First-principles data

Ba2TmCu3O6 (space group P4/mmm, No. 123)
functional: HSE06 hybrid DFT
remark: 4f moments left out
largest unsigned sphere-projected magnetic moment among copper sites: 0.67 μB

C15H13NO5S (space group P-1, No. 2)
functional: r²SCAN+rVV10
average atomic basin volume of carbon from Bader analysis: 10.1 Å^3
average atomic basin volume of hydrogen from Bader analysis: 5.9 Å^3
average atomic basin volume of oxygen from Bader analysis: 16.8 Å^3
average atomic basin volume of nitrogen from Bader analysis: 7.1 Å^3
average atomic basin volume of sulfur from Bader analysis: 15.7 Å^3

Na3Ag5Cl8 (space group R-3m, No. 166)
functional: r²SCAN+SOC
valence-band spin splitting Δ_v: 0.00 meV
valence-band spin-splitting constant: 0.00 eV Å
SOC-induced conduction-band spin splitting: 0.00 meV
linear spin-splitting coefficient of the conduction band: 0.00 eV Å

C2H10Cl2N2 (space group P21/c, No. 14)
functional: HSE06 hybrid DFT
calculated band gap: 6.82 eV

LiPdGa (space group P-3m1, No. 164)
functional: r2SCAN meta-GGA
σ_abs/V for a small spherical nanoparticle in water at λ = 400–700 nm: 28 μm²/μm³
σ_abs/V for a small spherical nanoparticle in water at λ = 700–1350 nm: 4.1 μm²/μm³

RuIrZnSn (space group F-43m, No. 216)
functional: r2SCAN meta-GGA
σ_abs/V for a small spherical nanoparticle in water at λ = 400–700 nm: 16 μm²/μm³
σ_abs/V for a small spherical nanoparticle in water at λ = 700–1350 nm: 10 μm²/μm³

La2MgN (space group Imma, No. 74)
functional: r²SCAN+rVV10
average atomic basin volume of lanthanum from Bader analysis: 27.9 Å^3
average atomic basin volume of magnesium from Bader analysis: 37.4 Å^3
average atomic basin volume of nitrogen from Bader analysis: 17.2 Å^3

trirutile cobalt antimonate
functional: r²SCAN+U
separation of the two highest valence bands in the VBM spin channel: 0.00 eV

NiAuS2 (space group R-3m, No. 166)
functional: r2SCAN meta-GGA
real dielectric function ε_1(633 nm): 8.1
optical dielectric constant (imaginary part, 633 nm): 9.3

CuC10N2H8Cl4 (space group P-1, No. 2)
functional: r²SCAN+rVV10 shifted to the HSE06 gap
absorption threshold for vertical transitions at α = 1 μm⁻¹: 3.48 eV
calculated offset of the absorption onset above the band gap: 0.01 eV
absorption threshold for vertical transitions at α = 10 μm⁻¹: 5.05 eV
coefficient of direct absorption for 589 nm light: 0.00 per μm
ideal solar cell efficiency η (thickness L = 0.5 μm, direct absorption): 0.6 %

Sc6P2O (space group P21/c, No. 14)
functional: r2SCAN meta-GGA
hyperbolic window width: 0.00 eV
mean ε2 over 800–2500 nm (interband only, no Drude term): 27

La2NiGa7 (space group I41md)
functional: r2SCAN meta-GGA
imaginary dielectric function ε_2 (interband only) at 3 eV: 19
imaginary dielectric function ε_2 (interband only) at 5 eV: 7.8